HSE06 run on BaBi2O6 [Fddd] finished: calculated Eg^dir = 2.610 eV [lab value: BaBi2O6 (P-31m): optical gap 1.93 eV (diffuse reflectance)]
HSE06+D3(BJ) run on TaTi2Sn2Se10 [C2/m] finished: density of states within about 0.4 eV of the Fermi energy = 0.220 states/eV per atom
LDA run on VTe2H [R3m, No. 160], nanosheet, 1-layer finished: VBM depth below vacuum = 5.09 eV
HSE06 run on orthorhombic platinum silicide, scandium atom occupying a platinum lattice site, on 1 of 16 sublattice sites finished: density of states within about 0.4 eV of the Fermi energy = 0.214 states/eV per atom
PBEsol+D3(BJ) run on AlBN2 [P3m1, No. 156], neutral nitrogen-site vacancy (next to 1 B), 36-atom host supercell, chemical potentials taken from the elemental phases (remark: doubtful: it includes the strain energy of another functional's geometry) finished: formation enthalpy = 4.73 eV
HISS run on Cr3Ta2NbC6 [P3m1, No. 156], silicon atom occupying a carbon lattice site (site 5 of 6), on 1 of 24 sublattice sites finished: total spin magnetic moment of the cell = 24.43 Bohr magnetons, maximum local spin moment = 2.472 Bohr magnetons
HSE06 run on Ca5MgZn2 [Fmmm, No. 69], neutral zinc-on-magnesium antisite defect, 32-atom host supercell, chemical potentials taken from the elemental phases (remark: doubtful: it includes the strain energy of another functional's geometry) finished: formation enthalpy = -0.31 eV
revTPSS run on Mg2BeCd3Te6 [P3m1], Sb substituting for Te (site 3 of 6), 16.7% Sb (remark: doubtful) finished: total spin magnetic moment of the cell = 0.120 Bohr magnetons, maximum local spin moment = 0.045 Bohr magnetons
SevenNet-l3i5 (machine-learned potential) run on Mn4As6S3 [R3m], Ge substituting for As (site 2 of 4), 1 in 12 finished: substitution energy E_sub = -0.10 eV
HSE06 run on NiAuZn3 [P21/m, No. 11], (0 1 0)-oriented surface, 5.5 Å thin film finished: work function φ = 4.35 eV
r2SCAN+rVV10 run on Ti2NbNi3Cu3Al3 [Imm2, No. 44] finished: cell volume per atom = 13.0 A^3/atom
r2SCAN run on InGa3Al3Sb7 [R3m, No. 160], silicon atom occupying an antimony lattice site (site 6 of 7), on 1 of 28 sublattice sites finished: a-axis length = 4.371 Å, length of lattice vector c = 75.36 Å, ⟨d⟩ from the doped site to its 4 NNs = 2.463 Å, atomic volume change ΔΩ/Ω0 = -0.990 %
r2SCAN+SOC run on Ba2Au5Ag5 [Pmmm, No. 47], neutral barium-site vacancy (next to 12 Ag and 6 Au), 24-atom host supercell, chemical potentials taken from the elemental phases (remark: doubtful: it includes the strain energy of another functional's geometry) finished: formation enthalpy = 3.09 eV
OFR2 run on Fe3Pd2Pt2Ni2 [Cm, No. 8] finished: magnetization M = 1.32 μ_B/atom
PBEsol+DMFT run on VSn2Se6 [P-31m, No. 162], nanosheet, 2 monolayers finished: max. long-lived d moment (PM state) = 0.416 Bohr magnetons, largest unscreened (instantaneous) d-shell local moment = 1.873 Bohr magnetons, quasiparticle mass renormalisation = 1.276
r2SCAN run on Ba3UAgS6 [R-3c], Ta substituting for U, 1 in 4 finished: total spin magnetic moment of the cell = 3 Bohr magnetons, maximum local spin moment = 1.163 Bohr magnetons